Calculations on F8 I1 Y1 (P21, no. 4) (no spin) with r2SCAN+rVV10 yield a density of 4.07 g cm⁻³ and an energy of cohesion of 4.09 eV/atom.